At the r²SCAN with HSE06 band edges level, v_{S} in AgAlP₂S₆ (space group Fdd2) (16b position, fractional coordinates 0.03, 0.27, 0.66, optimal growth conditions for forming the defect) (remark: further charges may be stable) shows an E_form (E_F at midgap) of 0.63 eV.